DFT results

Calculations on zinc substituting for gallium (Zn(Ga)) in tetragonal Pt₄GaSi [P4/mmm] (1/4 substitution) with HSE06 yield a ΔE_sub of 0.77 eV.
Calculations on a (100)-oriented slab of Ti₆RuFe (~11 Å slab cut parallel to {110} of the tetragonal parent structure, with Mn occupying the outermost Fe sites) with HSE06 yield a calculated VBM–CBM gap of 0.00 eV.
Calculations on the (100) face of orthorhombic Sc₂Pd₂Ga [Immm] (slab thickness = 4.3 Å) with r2SCAN yield a D(E) averaged from about 0.2 eV below to about 0.2 eV above EF of 0.709 states/eV per atom.
Calculations on a neutral sulfur antisite on the mercury site (S(Hg)) in tetragonal mercuric sulfide (HgS) [P4₂/mnm] (supercell of 32 atoms) with HSE06 (remark: doubtful) yield a calculated widest DOS gap near the Fermi level EF of 0.366 eV. In experiments on undoped HgS (hexagonal, P3121), the band gap is 2.0 eV (300 K).